Computed values

Calculations on ordered CoGe₀.₅Si₀.₅ (P2₁) with DFT-PBEsol yield an average distance from the Co site to its 13 nearest neighbors of 2.562 angstrom.